Computed values

Task: estimate the DFT-PBEsol result for neutral V(F) (4-fold site) in tetragonal rubidium potassium manganese fluoride (Rb2KMnF6) in I4/m (30-atom supercell).
Answer: net spin magnetic moment per cell 13 μ_B and maximum site-projected spin moment 3.961 μ_B

Q: What does DFT (r2SCAN) give for the (010) face of orthorhombic intermetallic Ru3CuAl8 in Immm (12.5 Å thick film)?
A: The near-Fermi-level density of states (DOS, window half-width ≈ 0.2 eV) is 0.186 states/eV per atom.

Task: estimate the MACE-MPA-0 (machine-learned potential) result for neutral O(i) in tetragonal intermetallic La12InSn3 in P4/mmm (32-atom cell, chemical potentials of the pure elements).
Answer: defect formation enthalpy ΔHf -4.6 eV

Q: What does DFT-PBEsol give for a neutral Si-on-Ge antisite (site 2 of 3) in Sn3SiGe4 in Amm2 (32-atom cell)?
A: The near-Fermi-level density of states (DOS, window half-width ≈ 0.4 eV) is 0.111 states/eV per atom.

Task: estimate the DFT (r2SCAN) result for the (001) surface of MoNi3 in Pmmn (8.8 Å film).
Answer: theoretical bandgap 0.0 eV

Task: estimate the DFT (LDA) result for cubic intermetallic Cr4Ru8Be3Sn in Pm-3m.
Answer: bulk modulus B0 281 GPa

Q: What does HSE12s give for Pb(In) (site 2 of 3) in monoclinic In3Al4As5Sb2 in Cm (substitution level 1/9) (remark: doubtful)?
A: The net spin magnetic moment per cell is 0.500 μ_B and the maximum site-projected spin moment is 0.066 μ_B.

Q: What does DFT-PBEsol give for the (001) face of orthorhombic strontium lanthanum fluoride (Sr2LaF8) in Immm (6.1 Å thick film)?
A: The near-Fermi-level density of states (DOS, window half-width ≈ 0.2 eV) is 0.997 states/eV per atom.

Task: estimate the hybrid DFT (HSE06) result for the (100) face of tetragonal cesium palladium mercury chloride (Cs2PdHgCl6) in I4/mmm (14.8 Å thick film).
Answer: surface energy γ 0.1 J/m^2

Task: estimate the DFT (r2SCAN) result for Sn3Bi6SbAs2 in C2/m.
Answer: near-Fermi-level density of states (DOS, window half-width ≈ 0.4 eV) 0.520 states/eV per atom

Q: What does DFT-PBEsol give for Hg substituting for Ga in GaBAs2 in I-42d (1 in 16)?
A: The theoretical largest energy gap near the Fermi level is 0.672 eV and the theoretical energy separation between the highest filled and lowest empty states is 0.000 eV.

Q: What does hybrid DFT (HSE06) give for hexagonal niobium gold zinc carbide (Nb4AuZnC2) in P-6m2?
A: The near-Fermi-level density of states (DOS, window half-width ≈ 0.4 eV) is 0.385 states/eV per atom.

Q: What does r2SCAN+rVV10 give for Si(Sn) in cubic antiperovskite Sr3SnO (substitution level 1/7)?
A: The ΔE_sub is 1.2 eV.

Task: estimate the DFT (r2SCAN) result for cubic rubidium potassium sodium antimonide (RbKNaSb) in F-43m.
Answer: hole effective mass (harmonic mean over directions) 0.408 mₑ

Q: What does PBEsol+SOC give for the (111) face of cubic CmO2 in Fm-3m (9.3 Å thick film)?
A: The maximum site-projected spin moment is 5.706 μ_B and the highest atom-resolved orbital moment mL in absolute value is 0.583 μ_B.

Task: estimate the hybrid DFT (HSE06) result for the (11-20) face of rhombohedral intermetallic SrAgBi in R-3m (7.5 Å thick film).
Answer: workfunction 3.7 eV